Calculated properties

Within r²SCAN, TiSiO4 (space group P63mc) is found to have a formation energy per atom of -3.09 eV atom⁻¹.

Within r2SCAN+rVV10, CdPtCl6 (space group R-3) is found to have a formation energy per atom of -0.92 eV atom⁻¹.